Simulation summary

According to r²SCAN+rVV10 with HSE06 band edges, the monolayer GaTe/TiN(100) interface (remark: this method failed a lab check: a barrier's change between two contacts, against spectra) has an electron injection barrier of 0.220 eV and a hole injection barrier of 1.90 eV.

At the r²SCAN+rVV10 level, the R-3m RbLuSe2(10-14)/P2/c YTaO4(001) interface shows an interface separation energy of 0.869 J/m², a d_min (film–substrate) of 2.17 Å and an interfacial dipole energy of -0.967 eV.

At the r²SCAN+rVV10 with HSE06 band edges level, W(110) on HfO2(111) (baddeleyite structure) shows an electron injection barrier of 1.82 eV.

According to r²SCAN+rVV10, the monolayer antimonene/ZrSiTe interface has an unrelaxed separation energy per unit area of 0.259 J/m², an interfacial spacing of 3.58 Å, a WF of the contact of 4.89 eV and a ΔE_vac on adding the sheet of -0.0280 eV.